First-principles data

MS-PBEl run on B2 GaCo in Pm-3m, No. 221 finished: mean density of states in a window of roughly ±0.2 eV centred on EF = 0.615 states/eV per atom, mean Fermi speed = 2.308 10⁵ m/s
hybrid DFT (HSE06) run on InScCO in P63mc, No. 186 finished: calculated Eg (direct) = 1.741 eV